[r²SCAN] ZrPdSb in Pnma, neutral Zr-on-Pd antisite, 24-atom cell: mean radial shift ⟨Δr⟩ of the defect's first neighbours (negative if inward) = 0.130 Å, largest host-atom relaxation distance = 0.273 Å
[HSE12] Ca5MgGa2 in #69, neutral Ga vacancy defect, supercell of 32 atoms: electronic density of states near the Fermi level (within about 0.4 eV) = 0.621 states/eV per atom